* Br2ClINb (C2/m, no. 12): r2SCAN+rVV10 lattice thermal conductivity along the a axis at 300 K from the Boltzmann transport equation with r2SCAN 0.63 W/mK, b-axis κl at T = 300 K obtained by solving the BTE with the r²SCAN functional 3.43 W/mK, r2SCAN BTE lattice thermal conductivity along c at 300 K 0.62 W/mK, thermal-conductivity-weighted median phonon mean free path at 300 K from r2SCAN BTE calculations 12.7 nm, isotopically pure average lattice thermal conductivity at 300 K (r2SCAN, BTE) 1.57 W/mK, τ_4ph⁻¹/τ_tot⁻¹ for heat-carrying modes (r2SCAN-BTE, T = 300 K) 18.4 %
* BiO6ScTe (P-31c, no. 163): r2SCAN+rVV10 lattice thermal conductivity along the a axis at 300 K from the Boltzmann transport equation with r2SCAN 4.35 W/mK, b-axis κl at T = 300 K obtained by solving the BTE with the r²SCAN functional 4.35 W/mK, r2SCAN BTE lattice thermal conductivity along c at 300 K 3.93 W/mK, thermal-conductivity-weighted median phonon mean free path at 300 K from r2SCAN BTE calculations 18.5 nm, isotopically pure average lattice thermal conductivity at 300 K (r2SCAN, BTE) 4.22 W/mK, τ_4ph⁻¹/τ_tot⁻¹ for heat-carrying modes (r2SCAN-BTE, T = 300 K) 7.1 %
* alpha-aluminium oxide (R-3c, no. 167): DFT-r2SCAN lattice thermal conductivity along the a axis at 300 K from the Boltzmann transport equation with r2SCAN 34.67 W/mK, b-axis κl at T = 300 K obtained by solving the BTE with the r²SCAN functional 34.67 W/mK, r2SCAN BTE lattice thermal conductivity along c at 300 K 38.19 W/mK, thermal-conductivity-weighted median phonon mean free path at 300 K from r2SCAN BTE calculations 49.4 nm, isotopically pure average lattice thermal conductivity at 300 K (r2SCAN, BTE) 35.90 W/mK, τ_4ph⁻¹/τ_tot⁻¹ for heat-carrying modes (r2SCAN-BTE, T = 300 K) 3.0 %; vs experimental value: thermal conductivity 0.3 W/(cm K), or 30 W/(m K) (corundum, in the basal plane, 298 K), thermal conductivity 33 W/(m K) (α, corundum, single crystal, along c, undoped)
* Mg2TaN3 (Cmc21): DFT-r2SCAN lattice thermal conductivity along the a axis at 300 K from the Boltzmann transport equation with r2SCAN 31.35 W/mK, b-axis κl at T = 300 K obtained by solving the BTE with the r²SCAN functional 32.20 W/mK, r2SCAN BTE lattice thermal conductivity along c at 300 K 37.55 W/mK, thermal-conductivity-weighted median phonon mean free path at 300 K from r2SCAN BTE calculations 184.6 nm, isotopically pure average lattice thermal conductivity at 300 K (r2SCAN, BTE) 34.43 W/mK, τ_4ph⁻¹/τ_tot⁻¹ for heat-carrying modes (r2SCAN-BTE, T = 300 K) 2.3 %